Simulation summary

| formula | symmetry | system | theory | remark | result |
|---|---|---|---|---|---|
| Cu2TlCsCl4 (010) | I222, no. 23 | 7.9 Å slab | HSE | - | calculated band gap 4.69 eV |
| AgCa2C | Cmcm, no. 63 | - | PET-MAD-S 1.6 (machine-learned potential) | - | volume 21.7 Å³/atom |
| Tl2SrO2 | R-3m, no. 166 | - | rev-vdW-DF2 | doubtful: it relaxed to a cell whose proportions differ from the given one's by over 8% | volume 21.0 Å³/atom |
| AlGa3Pt4La2 | P-4m2, no. 115 | - | GGA-PBEsol | - | density of states within about 0.4 eV of the Fermi level 0.672 states/eV per atom |
| HfKBr3 | P6_3/mmc, no. 194 | - | MACE-MPA-0 (machine-learned potential) | - | formation energy -1.34 eV/atom |
| In2Al4N5As | P1, no. 1 | - | r²SCAN | - | mean electron effective mass 0.21 m_e |
| AgCu3 | P4/mmm | - | r2SCAN+SOC | - | density of states within about 0.2 eV of the Fermi level 0.291 states/eV per atom |
| MnTe2S6 | C2/m, no. 12 | - | r2SCAN+rVV10 | - | lattice constant a 11.76 Å; lattice constant b 3.621 Å; lattice constant c 10.65 Å |
| Sn2Al3ZnCa3 | P-62m, no. 189 | - | PET-OMat-S (machine-learned potential) | - | lowest optical phonon at the zone centre (negative if imaginary) 88.54 cm⁻¹ |
| Fe3MnHf4 | P4/mmm, no. 123 | - | r²SCAN | without LO-TO splitting | highest zone-center phonon frequency 258 cm-1 |
| Al3PAs2 | Imm2 | (010) surface, 6.0 Å film | r²SCAN | - | mean distance to the nearest neighbour 2.393 Å; distance between the film's outermost nuclei 4.389 Å; shortest distance between two atoms 2.370 Å |
| AgBSe2 | I-42d | - | r²SCAN | - | calculated band gap 2.14 eV |
| AlCuAg (100) | I4mm, no. 107 | 4.7 Å slab | LDA | doubtful | work function 4.49 eV |
| Ag7Cu2 | C2/m | neutral Ag interstitial, 36-atom cell | r²SCAN | - | density of states within about 0.4 eV of the Fermi level 0.241 states/eV per atom |
| YSi3 | I4/mmm, no. 139 | Co at the Si position (site 2 of 2), 1 out of 24 | GGA-PBEsol | - | density of states within about 0.4 eV of the Fermi level 0.372 states/eV per atom |
| Sn2Ru | I4/mcm, no. 140 | - | r2SCAN+rVV10 | - | density of states within about 0.4 eV of the Fermi level 0.603 states/eV per atom |
| Cu2Rh3CoMo2 | C222, no. 21 | - | GGA-PBEsol | doubtful: it relaxed to a cell whose proportions differ from the given one's by over 8% | longitudinal speed of sound in a polycrystal 6.122 km/s; transverse speed of sound in a polycrystal 3.133 km/s; elastic Debye temperature 444.7 K |
| Cu3ScY2 (101) | P4/mmm, no. 123 | 12.7 Å slab | SG4 | - | work function 3.26 eV |
| Hg2Cd2Se3Te | R3m, no. 160 | Sb at the Te position, 1 out of 4 | HSE | doubtful | net spin moment of the cell 0.014 μB; largest spin moment on one atom 0.008 μB |
| Nb3WV2C6 | Pm | Ta substituting for Nb (site 3 of 3), 1 in 6 | r2SCAN+SOC | - | density of states within about 0.4 eV of the Fermi level 0.417 states/eV per atom |
| IrRuO4 | Cmmm, no. 65 | Cl at the O position (next to 2 Ir and 1 Ru), 1 out of 16 | vdW-DF-cx | - | density of states within about 0.4 eV of the Fermi level 0.526 states/eV per atom |
| copper(I) tetracyanoborate (CuBC4N4) | P-43m, no. 215 | As at the N position, 1 out of 16 | r2SCAN0 | - | calculated widest gap near the Fermi level 4.886 eV; calculated gap between filled and empty levels 4.886 eV |
| Al3Sc9N2 | P-3m1, no. 164 | neutral Sc vacancy (14-fold site), 28-atom supercell, elemental reference states | HSE | doubtful: it includes the strain energy of another functional's geometry | formation energy 2.32 eV |
| AuCaSr2 (001) | Pnma, no. 62 | 10.7 Å slab | HSE | doubtful: it includes the strain energy of another functional's geometry | surface energy 0.55 J/m2 |